First-principles data

formula  symmetry  case  theory  result
Zn3BeTe4  I-42m  (001) surface, ending in half a plane of Zn over 2 Te, from the bulk band edges  HSE06 hybrid DFT  E_vac − E_VBM 5.34 eV
Al4IrGe  No. 141  (001) face, outermost layer half a plane of IrGe, subsurface 4 Al  r2SCAN meta-GGA  average surface stress (fxx + fyy)/2 (positive in tension) 0.2 N/m